Calculated properties

Formula, Space group, Case, Method, Remark, Isotropic component of the ¹⁷⁷Hf hyperfine tensor [MHz], ¹⁷⁷Hf dipolar HFC A_dip (A∥ = A_iso + 2A_dip) [MHz]
m-HfO2, -, "yttrium at the hafnium position neighboring interstitial copper, charge +1, spin 1/2, about C1 symmetry, nucleus: Hf with 7 O at 2.05 to 2.23 Å and 1 Cu at 2.55 Å, 2.55 Å from the atom with the most spin", DFT-HSE06, hardly checked against measurements for such a metal; the isotropic part lacks core polarization, -5.68, -0.30
ordered Hf0.5Zr0.5O2, Pc, "fluorine at the oxygen position neighboring yttrium at the hafnium position, polar orthorhombic phase, Hf and Zr in alternate (001) planes, charge +1, spin 1/2, on the O site with 2 Hf and 1 Zr at a mean 2.11 Å, about C1 symmetry, nucleus: Hf with 7 O at 2.00 to 2.25 Å, 3.13 Å from the atom with the most spin", PBEsol on HSE06 geometries, "a lower, rearranged state exists; the isotropic part lacks core polarization", -5.80, 0.31